Compound  Space group  Case  Theory  Remark  Enthalpy relative to the Imma structure [meV/atom]
SnSi2  Fm-3m, cubic  at 3 GPa  GFN1-xTB (tight binding)  -  744.1
cubic lanthanum aluminium oxide  -  at 2 GPa  PBE  doubtful: it includes the strain energy of another functional's geometry  5.480